{"formula": "InGa2TeSe2", "sg": "Cm", "case": "sheet, 1 layer", "xc": "r²SCAN+D3(BJ)-ATM", "mh* (harmonic average over directions) [mₑ]": 0.254}
{"formula": "KLi3Ta4O12", "sg": "Im-3", "case": "S substituting for O, 1 in 24", "xc": "B3PW91", "calculated width of the largest electronic gap close to EF [eV]": 3.173, "calculated HOMO-LUMO energy gap ΔEHL [eV]": 3.173}
{"formula": "La2Zr3Zn2", "case": "(11-20) surface slab, approximately 8 Å thick, indexed in the ordered unit cell, with Lu on the outermost La sites", "xc": "GGA-PBEsol", "near-Fermi-level density of states (DOS, window half-width ≈ 0.2 eV) [states/eV per atom]": 1.177}
{"formula": "Cd2SSe", "sg": "R3m", "case": "neutral Cd vacancy (site 2 of 8), 48-atom cell", "xc": "LDA", "remark": "doubtful", "calculated width of the largest electronic gap close to EF [eV]": 0.287}
{"formula": "YCu2Al3", "sg": "P6/mmm", "case": "zinc atom occupying an aluminum lattice site, site fraction 1/18", "xc": "r²SCAN", "near-Fermi-level density of states (DOS, window half-width ≈ 0.4 eV) [states/eV per atom]": 0.243}
{"formula": "Ru3CoNi2Al6", "sg": "I4/mmm", "case": "neutral Al vacancy (14-fold site), 24-atom cell", "xc": "HSE", "near-Fermi-level density of states (DOS, window half-width ≈ 0.4 eV) [states/eV per atom]": 0.266}
{"formula": "Mn2InTaO6", "sg": "R3", "xc": "AK13", "largest local spin magnetic moment μ_spin [μB]": 4.595}
{"formula": "La2YSn", "sg": "P4/mmm", "xc": "HSE", "formation energy per atom [eV per atom]": -0.50}